DFT results

According to r2SCAN, Sr2CaInC in #123 has a lowest optical phonon at the zone centre (negative if imaginary) of 52.78 cm⁻¹.

At the PET-OMAD-S (machine-learned potential) level, Ag3CuAl4 in #123 shows a lowest optical phonon at the zone centre (negative if imaginary) of 50.10 cm⁻¹.

According to r2SCAN, CdPbSSe in P-6m2 has a lowest optical phonon at the zone centre (negative if imaginary) of 27.50 cm⁻¹.

At the optB88-vdW level, MgHfAg4 in #65 shows a lowest optical phonon at the zone centre (negative if imaginary) of 26.15 cm⁻¹.

At the r2SCAN level, GeSi2N4 in Fd-3m (at 5 GPa) shows a lowest optical phonon at the zone centre (negative if imaginary) of 268.8 cm⁻¹, a mean lattice thermal conductivity at 300 K of 101.2 W/(m K) and a mean lattice thermal conductivity at 300 K with a single isotope of each element of 112.6 W/(m K).

At the r2SCAN level, Al3Ni2 in #71 (biaxially strained by -1% in the (100) plane) shows a lowest optical phonon at the zone centre (negative if imaginary) of 99.41 cm⁻¹.

According to PBEsol, Ga2BiAsO8 in #65 (cell parameters taken from Ga2BiSbO8) (remark: doubtful: differences from other cells or methods may come from unequal k-meshes, smearings or other settings) has a lowest optical phonon at the zone centre (negative if imaginary) of 100.5 cm⁻¹.

According to PBEsol, NaLi2AuI4 in #121 has a lowest optical phonon at the zone centre (negative if imaginary) of 18.48 cm⁻¹, a mean electronic relative permittivity of 3.876, a long-wavelength refractive index (mean over directions) of 1.969 and a birefringence (extraordinary less ordinary index) of 0.051.

At the r2SCAN level, CoGe in #62 shows a lowest optical phonon at the zone centre (negative if imaginary) of 115.1 cm⁻¹.

At the PET-MAD-S 1.6 (machine-learned potential) level, InGaSb2 in #10 (remark: doubtful) shows a lowest optical phonon at the zone centre (negative if imaginary) of 48.37 cm⁻¹.

According to r2SCAN, Ru3HgSiGe in #139 has a lowest optical phonon at the zone centre (negative if imaginary) of 25.20 cm⁻¹.

At the PBEsol level, Ga2GeS in #122 (at p = 4 GPa) shows a lowest optical phonon at the zone centre (negative if imaginary) of 64.13 cm⁻¹.

According to PET-OMat-S (machine-learned potential), WC-type TaC has a lowest optical phonon at the zone centre (negative if imaginary) of 414.1 cm⁻¹.

According to PBEsol, In3GaP3As in #6 (biaxially strained by -0.75% in the (001) plane) has a lowest optical phonon at the zone centre (negative if imaginary) of 52.17 cm⁻¹.

According to rVV10, MgZnPb2Br8 in #12 has a lowest optical phonon at the zone centre (negative if imaginary) of 28.11 cm⁻¹.

At the PET-OMat-S (machine-learned potential) level, Al2CS in #115 shows a lowest optical phonon at the zone centre (negative if imaginary) of 218.2 cm⁻¹.

At the r2SCAN+D3(BJ) level, Ta6Te3S in Amm2 (-3% uniaxial strain along [010]) shows a lowest optical phonon at the zone centre (negative if imaginary) of 26.84 cm⁻¹.

According to r2SCAN, NiAu4Cd in #123 has a lowest optical phonon at the zone centre (negative if imaginary) of 49.44 cm⁻¹.

At the PET-OMat-S (machine-learned potential) level, AgSbSn2 in #123 shows a lowest optical phonon at the zone centre (negative if imaginary) of -31.02 cm⁻¹.

At the PBEsol+D3(BJ) level, GaBiS4 in #65 shows a lowest optical phonon at the zone centre (negative if imaginary) of -98.79 cm⁻¹.

At the r2SCAN level, SnSi3 in #160 (cell parameters taken from GeSi3) shows a lowest optical phonon at the zone centre (negative if imaginary) of 36.02 cm⁻¹.

According to PBEsol, ZrPbO4 in I-4m2 has a lowest optical phonon at the zone centre (negative if imaginary) of 110.5 cm⁻¹, a mean electronic relative permittivity of 5.422 and a long-wavelength refractive index (mean over directions) of 2.329.

At the rev-vdW-DF2 level, InSBr in #156 shows a lowest optical phonon at the zone centre (negative if imaginary) of 63.44 cm⁻¹, a mean lattice thermal conductivity at 300 K of 1.379 W/(m K), a lattice thermal conductivity across the c axis at 300 K of 1.764 W/(m K), a lattice thermal conductivity along the c axis at 300 K of 0.610 W/(m K) and a mean lattice thermal conductivity at 300 K with a single isotope of each element of 1.387 W/(m K).

At the r2SCAN level, Cd3HgZn2Te6 in #8 (biaxially strained by +1% in the (100) plane) shows a lowest optical phonon at the zone centre (negative if imaginary) of 24.76 cm⁻¹.